{"compound": "transition state of the gas-phase ligand exchange Ru(CH3)Cp(CO)2 + Zn(C2H5)2 → Ru(C2H5)Cp(CO)2 + Zn(C2H5)(CH3)", "system": "on the singlet potential energy surface", "method": "ωB97X-D3(BJ)", "imaginary frequency ν‡ (absolute value) [1/cm]": 91, "r_Ru–Zn (extra reactant–reactant bond) [angstrom]": 2.59, "Mayer bond order for the additional inter-reactant Ru-Zn bond": 0.29, "net charge of the first reactant fragment from Hirshfeld population analysis [e]": 0.10}
{"compound": "transition state for the gas-phase protolysis reaction BI₂CH₃ + HI → BI₃ + CH₄", "system": "on the singlet potential energy surface", "method": "ωB97X-D3(BJ)", "imaginary frequency ν‡ (absolute value) [1/cm]": 885, "r_B–H (extra reactant–reactant bond) [angstrom]": 1.40, "Mayer bond order for the additional inter-reactant B-H bond": 0.26, "net charge of the first reactant fragment from Hirshfeld population analysis [e]": -0.09}
{"compound": "proton-transfer transition state of the gas-phase ligand exchange AlH(CH₃)₂ + (CH₃)₃CNH₂ → Al((CH₃)₃CNH)(CH₃)₂ + H₂", "system": "on the singlet potential energy surface", "method": "ωB97X-D3(BJ)", "imaginary frequency ν‡ (absolute value) [1/cm]": 1278, "r_Al–H (extra reactant–reactant bond) [angstrom]": 1.81, "Mayer bond order for the additional inter-reactant Al-H bond": 0.24, "net charge of the first reactant fragment from Hirshfeld population analysis [e]": -0.02}
{"compound": "the transition state of the gas-phase protolysis SiH2INH2 + NH3 → SiH2(NH2)2 + HI", "system": "singlet path, step 1 of 2", "method": "ωB97X-D3(BJ)", "imaginary frequency ν‡ (absolute value) [1/cm]": 134, "net charge of the first reactant fragment from Hirshfeld population analysis [e]": -0.35}
{"compound": "transition state for the gas-phase protolysis reaction MoH₂(O)Cl₂ + H₂ → MoH₃(O)Cl + HCl", "system": "on the singlet potential energy surface", "method": "ωB97X-V", "imaginary frequency ν‡ (absolute value) [1/cm]": 718, "r_Mo–H (extra reactant–reactant bond) [angstrom]": 1.96, "Mayer bond order for the additional inter-reactant Mo-H bond": 0.24, "net charge of the first reactant fragment from Hirshfeld population analysis [e]": -0.07}
{"compound": "saddle point for the gas-phase Nb(CH₃)₃Cl₂ + O → Nb(CH₂)(CH₃)₂Cl₂ + OH abstraction reaction", "system": "reaction in the triplet state", "method": "ωB97X-D3(BJ)", "imaginary frequency ν‡ (absolute value) [1/cm]": 1410, "net charge of the first reactant fragment from Hirshfeld population analysis [e]": 0.09, "net spin population on the first reactant fragment": 0.53}
{"compound": "transition state for the gas-phase protolysis reaction Ga(C₂H₅)₃ + CH₃SH → Ga(C₂H₅)₂(CH₃S) + C₂H₆", "system": "on the singlet potential energy surface", "method": "ωB97X-D3(BJ)", "imaginary frequency ν‡ (absolute value) [1/cm]": 1244, "r_Ga–H (extra reactant–reactant bond) [angstrom]": 1.85, "Mayer bond order for the additional inter-reactant Ga-H bond": 0.13, "net charge of the first reactant fragment from Hirshfeld population analysis [e]": -0.01}
{"compound": "transition state of the gas-phase oxidative addition Rh(hfac)(CO)2 + SiH2Cl2 → Rh(SiH2Cl)(hfac)Cl(CO)2", "system": "singlet path; hfac: hexafluoroacetylacetonate", "method": "ωB97X-D3(BJ)", "imaginary frequency ν‡ (absolute value) [1/cm]": 114, "net charge of the first reactant fragment from Hirshfeld population analysis [e]": 0.10}